According to r2SCAN+rVV10, a 4-atom Pd cluster on bare WC(0001), ending in W (lowest heaped or upright form) has a shortest Pd-Pd bond length in the cluster of 2.60 Å, a minimum distance to surface W atoms of 2.59 Å, a total Bader charge of the cluster of -1.63 e, a m$_s$ of the cluster (Hirshfeld, net) of 0.0 Bohr magnetons and a cluster–support adhesion energy, E$_{adh}$ (gas-phase cluster fixed in the adsorbed geometry as reference, positive for binding) of 11.02 eV. At the GGA-PBEsol level, Ru cluster with 4 atoms on Cu(100) (not reacted with the substrate) (remark: the same calculation in r2SCAN+rVV10 missed its lab check; its magnetic state differs between methods) shows an energy of the heaped or upright form less the flat-lying form of 2.55 eV. At the HSE06+rVV10 on r2SCAN+rVV10 geometries level, a single Ni adatom on freestanding graphene with a divacancy passivated by 4 H atoms, one per edge atom (remark: not checked against measurements; a trap on the path costs more to leave; leaving the opening costs more) shows an activation energy for penetration of the sheet from the site where it lands of 0.45 eV. At the HSE level, Cl on C's site next to interstitial O in 4H-SiC (space group P63mc) (in its lowest form at each charge) (remark: not checked against measurements) shows a hydrostatic strain-induced shift in formation energy for charge state q = +1 at ΔV/V = -1.5%, with E$_F$ at the valence band maximum of 402 meV, a hydrostatic strain-induced shift in formation energy for charge state q = +1 at ΔV/V = +1.5%, with E$_F$ at the valence band maximum of -393 meV, a change in defect formation energy at -1% strain under uniaxial stress along [100] for charge state +1, most favorable orientation, Fermi level at the VBM of 148 meV and a change in defect formation energy at +1% strain under uniaxial stress along [100] for charge state +1, most favorable orientation, Fermi level at the VBM of -190 meV. According to PW6B95-D3(BJ)//ωB97X-D3(BJ), the RhCl2 + SiH3Cl abstraction channel of the gas-phase RhCl3 + SiH3 reaction (remark: the same calculation in ωB97M-V missed its lab check on activation energies; a ground state's spin is unsure) has a ΔH‡(298 K) relative to separated reactants on the doublet surface of -240.2 kJ/mol. At the B2GP-PLYP-D3(BJ)//ωB97X-D3(BJ) level, the dissociation of an isolated SnOBr molecule into SnO and Br⁻ upon capture of a free electron (remark: not checked against measurements) shows an E$_{th}$ (thermochemical, 0 K) of -2.10 eV. At the GGA-PBEsol level, wurtzite Al0.67Sc0.33N with Y on 16.7% of the cation sites ((0001) film at +2% biaxial strain, one quasi-random Al24Sc16Y8N48 cell, single domain) (remark: not checked against measurements) shows a C11 of 237 GPa, a C12 of 144 GPa, a C13 of 124 GPa, a C33 of 126 GPa and a C44 of 109 GPa. According to DD-r2SCAN, H$_{i}$ in orthorhombic hafnium dioxide (space group Pca2$_1$) (μ$_{tot}$(q = 0) = 1 μB, μ$_{tot}$(q = -1) = 0 μB, q = 0 in a metastable atomic configuration) (remark: one charge is never the lowest (negative U); from an extrapolated curve; such barriers missed their lab check, and real ones can be far lower) has a height of the crossing point above the initial-state minimum in the configuration coordinate diagram, electron capture at q = 0 of 0.22 eV and a classical h⁺ capture barrier (CCD curve crossing, q$_{initial}$ = -1) of 0.30 eV. At the r2SCAN + spin-orbit coupling level, tetragonal NiPdGe (nickel palladium germanide) (space group P4/nmm) (DFT-r2SCAN optimised crystal structure) shows a (ρ₀λ)_a, constant mean free path of 25.9 ×10⁻¹⁶ Ω m², a ρ₀λ product along c (constant mean free path approximation) of 30.2 ×10⁻¹⁶ Ω m² and a resistivity × mean free path (constant MFP, based on direction-averaged conductivity) of 27.2 ×10⁻¹⁶ Ω m². At the HSE level, monoclinic Hf$_{0.25}$Zr$_{0.75}$O$_2$ (P21/c) with uncompensated O vacancies on 6.25% of O sites (stress-free, Zr$_{24}$Hf$_8$O$_{60}$ SQS supercell, one configuration) (remark: not checked against measurements) shows a calculated band-gap energy (counting any defect levels) of 1.4 eV. According to r²SCAN, the recoil ejection of F from the surface of F/W(110) at a coverage of 4.7 atoms/nm² (primary knock-on atom F in the topmost position, 2 F–W bonds to the slab, directed along the normal toward vacuum, 0.85 nm² cell, 0 K) (remark: this method missed its lab check on differences between elements' cohesive energies) has a vertical dissociation energy for removing a neutral fluorine atom at fixed geometry of 5.42 eV. According to HSE, Fe on Al's site in α-Al2O3 (space group R-3c) (charge -2, spin 3/2, about C3 symmetry, nucleus: O with 3 Al at 1.77 to 1.87 Å and 1 Fe at 2.02 Å, 2.02 Å from the atom with the most spin, mean of 3 alike) has a ¹⁷O isotropic hyperfine coupling constant of -6.79 MHz, a ¹⁷O dipolar hyperfine coupling T (A∥ = a$_{iso}$ + 2T) of -1.47 MHz, a ¹⁷O C$_Q$ of 2.14 MHz, a quadrupolar asymmetry parameter η$_Q$ of 0.76, a net unpaired spin inside the atomic Voronoi polyhedron of 0.024 electrons and a s-orbital spin population in the atom's PAW sphere of 0.002 electrons. According to r²SCAN, an O atom (bonded to 3 Ga; 2.61 Å from the defect) at an O vacancy holding two H (charge +2; as one H on metal and a hydroxyl; the missing O was bonded to 1 In and 2 Ga; nearest metals Ga at 1.9 Å, Ga at 2.1 Å, In at 2.3 Å, Zn at 2.9 Å and Zn at 3.1 Å) in InGaZnO$_4$ with an amorphous structure (remark: such values missed their lab check; a learned potential made the glass; includes a lasting rearrangement of the glass) has a ¹⁷O NMR quadrupolar coupling parameter C_Q of 5.59 MHz and a η$_Q$ of 0.30. According to DD-r2SCAN + one-dimensional multiphonon theory with HSE06 coupling, N$_{i}$ in low quartz (silicon dioxide) (total spin moment of 0 μB in the +1 charge state and 1 μB in the 0 charge state) (remark: a lower electronic state was found; depends on where the coupling is taken; such values missed their lab check badly, and real capture can be far faster) has a hole trapping cross-section at 300 K, direct multiphonon mechanism, trap charge 0 before capture of 4.4e-20 cm². At the transition-state theory on optB88-vdW//r2SCAN+rVV10 level, the reaction CoCp2 → Co(C5H5)* + C5H5* (CoCp2 = bis(cyclopentadienyl)cobalt) on bare Ru(0001) (1.01 nm² cell, gas at 10 Pa) (remark: r2SCAN+rVV10 missed its lab check on sticking probabilities; a higher saddle may lie on the way; an unconfirmed saddle; crowded by its periodic images; its electronic state is in doubt; with estimated vibrations) shows a log10 of the net rate per site in s⁻¹ at 150 °C, ignoring competing reactions of 4.2, a log10 of the net rate per site in s⁻¹ at 250 °C, ignoring competing reactions of 4.2, a log10 of the net rate per site in s⁻¹ at 350 °C, ignoring competing reactions of 4.2 and a log10 of the net rate per site in s⁻¹ at 450 °C, ignoring competing reactions of 4.1. According to scalar-relativistic MP2, an isolated neutral Se–In atom pair (ΔE = E$_{pair}$ − ΣE_atom, lowest electronic state identified) (remark: not checked against measurements) has an interatomic potential at 0.45 Å of 3392.7 eV, an interatomic potential at 0.5 Å of 2430.6 eV, an interatomic potential at 0.6 Å of 1358.4 eV, an interatomic potential at 0.7 Å of 816.3 eV, an interatomic potential at 0.8 Å of 501.4 eV and an interatomic potential at 0.9 Å of 305.7 eV. At the ωB97X-D3(BJ) level, the reactant complex of the gas-phase reaction Al(CH3CH(CH3)O)(CH3)2 + Si(O)(OSiH3)3 → Al(CH3CH(CH3)O)(CH2)(CH3) + Si(OH)(OSiH3)3 (doublet; second reactant: a molecular model of a non-bridging oxygen, which is an Si-O radical; surface modeled: silica) shows a ΔS with respect to the free reactants at 298 K and 1 bar of -245.0 J/(mol K), an Al···O separation in the additional bonding contact between the reactants of 1.72 Å, a MBO of the extra Al–O bond between the two reactants of 1.05, a sum of Hirshfeld charges on the atoms of the first reactant of 0.37 e and an α minus β electron population on the first reactant's atoms of 0.98. At the CCSD(T)//ωB97X-D3(BJ) level, the gas-phase dissociation ZnMeEt → ZnMe + C2H5 (remark: not checked against measurements) shows a BDE(0 K) of 3.01 eV. According to rev-vdW-DF2, the process MoO(NH$_3$)(OH)(a) → MoO(H$_2$O)(NH$_2$)(a) on a β-Mo$_2$N(001) slab terminated by Mo/N (remark: this method missed its lab check; only an estimate, as no saddle converged) has an E$_{TS}$ − E$_{IS}$, with the adsorbed reactant as initial state of 1.37 eV. At the r2SCAN-D4//rev-vdW-DF2 level, AsI$_3$(s) (molecular crystal, space group R-3, Z = 2 in the primitive cell) (remark: the same calculation in rev-vdW-DF2 missed its lab check on differences between like compounds; the crystal's bond lengths may be wrong, to judge by measurements; the molecule's bonding changes as it leaves the crystal) shows a sublimation energy at 0 K without ZPE of 80.5 kJ/mol, a heat of sublimation at 298 K of 75.7 kJ/mol and a static sublimation energy (D4 dispersion term only) of 42.1 kJ/mol. According to r2SCAN with semicore states, an O atom (bonded to 3 In and 1 Ga at 1.94 to 2.28 Å) in amorphous In-Ga-Zn oxide (In:Ga:Zn = 3:1:2) (defect-free, quenched sample 4) (remark: such values missed their lab check; a learned potential made the glass) has a ¹⁷O NMR quadrupolar coupling parameter C_Q of -2.88 MHz. According to PBEsol (partly with r2SCAN force constants) + T-matrix and Boltzmann transport, As$_{i}$ in zinc-blende boron monophosphide (space group F-43m) (defects of charge -1 at 1 × 10²⁰ cm⁻³, no scattering by free electrons or holes) (remark: the same calculation in r2SCAN missed its lab check on dopants that give free carriers; from a small supercell, whose images affect the defect strongly) has a mean phonon-defect scattering rate at 1.5 THz (force-constant perturbation only) of 0.15 ns⁻¹, a mean phonon-defect scattering rate at 2 THz (force-constant perturbation only) of 0.49 ns⁻¹, a mean phonon-defect scattering rate at 3 THz (force-constant perturbation only) of 3.0 ns⁻¹, a mean phonon-defect scattering rate at 4 THz (force-constant perturbation only) of 14 ns⁻¹, a mean phonon-defect scattering rate at 6 THz (force-constant perturbation only) of 140 ns⁻¹ and a mean phonon-defect scattering rate at 8 THz (force-constant perturbation only) of 130 ns⁻¹. At the ωB97X-D3(BJ) level, gaseous MgBr⁻ (singlet, anion of: magnesium monobromide) shows a charge on the Mg atom from Hirshfeld population analysis (HPA) of -0.42 e and a charge on the Br atom from Hirshfeld population analysis (HPA) of -0.58 e. At the PBE0-D3(BJ) level, the gas-phase reaction [InEt]2 → 2 InEt shows a Δ$_{diss}$H(298 K) of 43.9 kJ/mol and an entropy of reaction, ΔS$_{rxn}$ (T = 298 K, P = 1 bar) of 153 J/(mol K).